First-principles data

Task: estimate the r2SCAN meta-GGA result for intermetallic VCo7 (P-6m2).
Answer: ε_2^inter(3 eV) 19 and ε_2^inter(5 eV) 5.5

Task: estimate the r2SCAN meta-GGA result for intermetallic Mg4PdZn (I422).
Answer: ε_2^inter(3 eV) 5.7 and ε_2^inter(5 eV) 2.6

Task: estimate the r2SCAN meta-GGA result for intermetallic MgHf2Zr (P4/mmm).
Answer: ε_2^inter(3 eV) 14 and ε_2^inter(5 eV) 6.2

Task: estimate the r2SCAN meta-GGA result for intermetallic Hf4Rh5Ir (C2/m).
Answer: ε_2^inter(3 eV) 17 and ε_2^inter(5 eV) 15

Q: What does r2SCAN meta-GGA give for intermetallic SrLaZn2 (P4/mmm)?
A: The ε_2^inter(3 eV) is 6.1 and the ε_2^inter(5 eV) is 3.9.

Q: What does r2SCAN meta-GGA give for intermetallic La2Cu3 (Cmce)?
A: The ε_2^inter(0.5 eV) is 90, the ε_2^inter(0.75 eV) is 66, the ε_2^inter(1 eV) is 53, the ε_2^inter(1.25 eV) is 37, the ε_2^inter(1.5 eV) is 31 and the ε_2^inter(2 eV) is 17.

Task: estimate the r2SCAN meta-GGA result for hafnium ruthenium germanide (Hf3Ru4Ge) (Pmmm).
Answer: ε_2^inter(3 eV) 20 and ε_2^inter(5 eV) 16

Q: What does r2SCAN meta-GGA give for Cu2Au3Al2 (Immm)?
A: The ε_2^inter(0.5 eV) is 50, the ε_2^inter(0.75 eV) is 38, the ε_2^inter(1 eV) is 29, the ε_2^inter(1.25 eV) is 24, the ε_2^inter(1.5 eV) is 19 and the ε_2^inter(2 eV) is 20.

Task: estimate the r2SCAN meta-GGA result for intermetallic ScZr12Zn3 (P4/mmm).
Answer: ε_2^inter(3 eV) 13 and ε_2^inter(5 eV) 6.7

Q: What does r2SCAN meta-GGA give for intermetallic Sc2Pd3Zn4 (C2/m)?
A: The ε_2^inter(0.5 eV) is 40, the ε_2^inter(0.75 eV) is 40, the ε_2^inter(1 eV) is 31, the ε_2^inter(1.25 eV) is 32, the ε_2^inter(1.5 eV) is 28 and the ε_2^inter(2 eV) is 16.

Q: What does r2SCAN meta-GGA give for yttrium scandium sulfide (Y5Sc3S8) (R-3m)?
A: The ε_2^inter(3 eV) is 1.2 and the ε_2^inter(5 eV) is 3.8.

Task: estimate the r2SCAN meta-GGA result for intermetallic ScMgPd2 (P4/mmm).
Answer: ε_2^inter(3 eV) 8.1 and ε_2^inter(5 eV) 8.7

Q: What does r2SCAN meta-GGA give for intermetallic ScAu5 (P-62m)?
A: The ε_2^inter(3 eV) is 16 and the ε_2^inter(5 eV) is 7.1.

Q: What does r2SCAN meta-GGA give for intermetallic Hf6NbIr5 (Cmmm)?
A: The ε_2^inter(0.5 eV) is 69, the ε_2^inter(0.75 eV) is 47, the ε_2^inter(1 eV) is 33, the ε_2^inter(1.25 eV) is 29, the ε_2^inter(1.5 eV) is 25 and the ε_2^inter(2 eV) is 23.

Task: estimate the r2SCAN meta-GGA result for holmium osmium silicide (Ho3Os4Si13) (Pm-3n).
Answer: ε_2^inter(3 eV) 17 and ε_2^inter(5 eV) 16

Q: What does r2SCAN meta-GGA give for intermetallic La2IrPd3Al4 (P-4m2)?
A: The ε_2^inter(0.5 eV) is 79, the ε_2^inter(0.75 eV) is 52, the ε_2^inter(1 eV) is 42, the ε_2^inter(1.25 eV) is 25, the ε_2^inter(1.5 eV) is 18 and the ε_2^inter(2 eV) is 16.